Simulation summary

MnCo₃B₂ [Fmm2], (110) surface by DFT (r2SCAN) -> surface energy γ 2.62 J/m^2
BeAl2SnN4 [Cm], (010) surface by DFT (r2SCAN) -> surface energy γ 2.45 J/m^2